Computed values

When a Se dopant on an O site in ordered Hf0.5Zr0.5O2 (space group P-1, no. 2) (an ordered alloy, on the 2i site with 1 Hf + 2 Zr + 1 O neighbours at a mean 2.20 Å) is calculated with r2SCAN, the Bader charge of the Se atom (defect charge +6) is 1.95 e, the Bader charge of the Se atom (defect charge +4) is 0.88 e, the Bader charge of the Se atom (defect charge +2) is -0.12 e and the Bader charge of the Se atom (defect charge 0) is -1.03 e.